DFT results

| formula | space group | theory | remark | result |
|---|---|---|---|---|
| NiCdSb4 | P21/c, No. 14 | GGA-PBE | - | average distance from Ni to its 6 nearest neighbors 2.604 Å |
| Co2NiCl5Br | Cm | rev-vdW-DF2 | - | average distance from Ni to its 6 nearest neighbors 2.391 Å; average distance from Co to its 6 nearest neighbors 2.448 Å |
| Y4Ti3NiO12 | P-1, No. 2 | GGA-PBE | not the ground state | average distance from Ni to its 6 nearest neighbors 2.132 Å |